Calculated properties

film of Co₂Si(001) on Sr₂SnS₄(010) by r2SCAN+rVV10 (remark: this method failed a lab check: work of separation) -> work of separation per unit area 1.46 J m⁻²
film of NiSi₃P₄(102) on rhombohedral Al₂O₃(011̄2) by r2SCAN+rVV10 -> work of separation per unit area 0.676 J m⁻², shortest distance across the interface 1.64 angstrom, interface dipole (ID) 1.65 eV
film of Ca(100) on CuPN₂(101) by r2SCAN+rVV10 (remark: this method failed a lab check: work of separation) -> work of separation per unit area 3.47 J m⁻²
film of K(110) on Zn₂PN₃(100) by r2SCAN+rVV10 (remark: this method failed a lab check: work of separation) -> work of separation per unit area 0.676 J m⁻²